* MgInN (space group P222_1): r2SCAN formation energy -0.23 eV/atom
* Fe2Al5Ge3 (space group Cm): r2SCAN density 4.67 g/cm³, energy above competing phases 198 meV/atom, cohesive energy 3.86 eV/atom, states at Fermi level 0.32 per eV per atom
* Ga2IrO6 (space group P42/mnm), (110) surface: r2SCAN work function 6.93 eV
* Th7Cd2As5 (space group Cmmm): r2SCAN bulk modulus 93 GPa
* NaBaTiTaO6 (space group F-43m): HSE06 formation energy -2.96 eV/atom
* Mn4Si3 (space group P-31m): r2SCAN formation energy -0.27 eV/atom
* Mn7Rh8S (space group Pm-3m): r²SCAN+rVV10 density 9.34 g/cm³, energy above competing phases 66 meV/atom, cohesive energy 4.99 eV/atom, states at Fermi level 0.57 per eV per atom
* MgIn2SiN4 (space group P42/nnm): r2SCAN magnetic moment 0.00 μB/atom